DFT-r2SCAN gives Pt₁₁CuO₁₆ (space group I4̄2m) an enthalpy of formation of -0.6 eV per atom. DFT-HSE06 predicts that LiNiO2 (space group P21/c) has an atomic volume of 8 A^3/atom. DFT-r2SCAN gives Al₂Zn₃Se₆ (space group R3) an atomic volume of 24 A^3/atom. DFT-r2SCAN predicts that Na₃NbO₄ (sodium orthoniobate) (space group Pmn2₁) has a bulk modulus B_0 of 45 GPa. r2SCAN+U predicts that Cr₃Ga₂O₈ (space group C2/m) (remark: the magnetic order is undecided) has a saturation magnetisation μ_0M_s of 0.66 T and an energy of the lowest non-ferromagnetic order relative to the ferromagnetic state of 0.0 meV per magnetic atom. DFT-r2SCAN gives CoTi4S8 (space group C2/m) a density ρ of 3.67 g/cm³, an energy above the convex hull of competing phases of -5 meV/atom, an atomization energy per atom of 5.05 eV per atom and a N(E_F) of 0.30 per eV per atom. r2SCANh gives LiLuW2O8 (space group P2/c) an enthalpy of formation of -2.7 eV per atom. DFT-r2SCAN predicts that HfY₂CaO₆ (space group R3) has a magnetic moment of 0.0 μ_B/atom. GW (G0W0 from r2SCAN) predicts that BaAl₂S₄ (barium thioaluminate) (space group Ama2) (start: r²SCAN) has a calculated E_g of 5.6 eV. When BaAl2S4 (cubic, Pa-3) is measured, the band gap is 4.1 eV. PBEsol with independent particles and HSE06's gap predicts that Ho₄Ba₃O₉ (space group R32) (gap: HSE06, wavelength: 589, thickness: 500) has a variation of the optical absorption onset with polarisation of 0.31 eV, an optical absorption coefficient α at 589 nm of 0.00 per μm, an ε_∞ (IPA) of 3.96 and an Abbe number of 36.4. DFT-PBE predicts that ReTi₂B₆ (space group P6̄m2) has a density ρ of 6.95 g/cm³, an energy above the convex hull of competing phases of 236 meV/atom, an atomization energy per atom of 6.83 eV per atom and a N(E_F) of 0.21 per eV per atom. DFT-r2SCAN gives AlCuLi₂P₂ (space group P4̄m2) a magnetic moment of 0.0 μ_B/atom.